DFT results

According to r2SCAN+rVV10, a surface Si atom (bonded to 4 O, and to O of the adsorbate; 3.3 Å below the adsorbate-free surface's top heavy atom) beside intact adsorbed Hf(OMe)4 on amorphous SiO2 bearing 4.1 silicon-bound CH3 groups per square nanometer (areal coverage of 0.69 per square nanometer) (remark: one small patch, and a learned potential made the glass) has a smallest bonded Si–O distance of 1.64 Å, a Si-O bond length (max) of 1.82 Å and a length of the Si-O bond to the adsorbed species of 1.80 Å.
According to r2SCAN+rVV10, a Si atom (bonded to 4 O, and to O of the surface) of intact adsorbed Si(OEt)4 on clean amorphous InGaZnO4 surface (areal coverage of 0.86 per square nanometer) (remark: one small patch, and a learned potential made the glass; at best metastable, as a reacted form is lower) has a smallest bonded Si–O distance of 1.64 Å, a Si-O bond length (max) of 1.90 Å, a Si(adsorbate)-O(surface) bond distance of 1.68 Å and a z − z(top heavy atom of the adsorbate-free surface) of 0.9 Å.